Computed values

Formula; Space group; System; Method; Remark; Result
tetragonal Al3Nb; I4/mmm, no. 139; chlorine at the aluminum position, Al site, Wyckoff position 4d, Al3Ti-type (D0_22); DFT (r2SCAN); -; "ΔV_rel, 256-site supercell 6.8 Å^3; d_min(defect–Nb) 2.53 Å; off-center displacement of the Cl defect atom 0.48 Å; Bader charge of the Cl defect atom -0.97 e"
glassy In2O3; -; In atom (bonded to 6 O at 2.13 to 2.29 Å), pristine, quenched model 3; LAK on r2SCAN geometries; "such values missed their lab check, which had only other elements; a learned potential made the glass"; C_Q (e²qQ/h) of ¹¹⁵In 161 MHz
4H-SiC; -; P-vacancy pair (P(C)–V(C)), 4H polytype, charge 0, spin 1/2, on the hexagonal site of C and the quasi-cubic site of C, about Cs symmetry, nucleus: C with 4 Si at 1.86 to 1.90 Å, 1.9 Å from the atom with the most spin, mean of 2 alike; hybrid DFT (HSE06); this charge is never the stable one; "A(¹³C) principal value (smallest in magnitude) 3.15 MHz; intermediate-magnitude principal value of the ¹³C hyperfine tensor 3.52 MHz; largest-magnitude principal value of the ¹³C hyperfine tensor 8.33 MHz; core spin-polarisation contribution to the ¹³C Fermi contact term -1.13 MHz"
cleavage of the AlH2–CF3 bond in gas-phase AlH2(CF3); -; -; r2SCAN-D4//ωB97X-D3(BJ); not checked against measurements; energy required to break the bond at T = 0 K 3.09 eV
Al(CH3O)(CH3)2 adsorbed on Al-terminated Al3Ta(110); -; -; r2SCAN+rVV10//rev-vdW-DF2; the same calculation in rev-vdW-DF2 missed its lab check on binding energies; "harmonic free energy of adsorption at 10 Pa and 200 °C -0.77 eV; harmonic free energy of adsorption at 10 Pa and 300 °C -0.48 eV; harmonic free energy of adsorption at 10 Pa and 400 °C -0.18 eV"
OSG (SiCOH) with one methyl group per Si atom (modeled as Si22C22O33H66); -; one Ar atom, guest at the saddle point, in the migration bottleneck of one glass model, centred 1.81 Å from the nearest atom before gas insertion, tightest contact Ar to H 2.67 Å; r2SCAN+rVV10; "the glass is a bond-switching model; the top is approximate, as no saddle converged"; "largest harmonic wavenumber of the guest species with the host immobilized 140 cm^-1; 2nd highest harmonic frequency of the guest (host atoms fixed) 90 cm^-1"
substrate-free Hf0.5Zr0.5O2 film 4 cation layers thick, cut parallel to the (100) plane of the non-polar Pbcn crystal; -; bare slab with cations ordered in alternating Hf and Zr planes, Miller indices for a 4.9 × 5.7 × 5.2 Å cell; r2SCAN+rVV10; not checked against measurements; "average Bader charge per cation in cation layer 1 from each surface, both sides averaged 2.56 e; average Bader charge per cation in cation layer 2 from each surface, both sides averaged 2.68 e"
cubic RuAl; Pm-3m, No. 221; free-standing (100) nanofilm (thickness 1.04 nm), conduction along [010] at 300 K, ordered array of 5.6 fluorine adatoms per nm² on the upper face of 7 atomic layers ending in aluminum on both sides; DFT (r2SCAN); not checked against measurements; "width-normalised Sharvin conductance G_Sh/W 11.7 G₀/nm; Sharvin conductance per unit area 0.868 ×10¹⁵ S/m²; ballistic conductance per unit area relative to bulk 0.685; fraction of bulk conductivity at the same constant scattering time 0.595; fraction of the adsorbate-free film's ballistic conductance along the same lattice direction 1.15"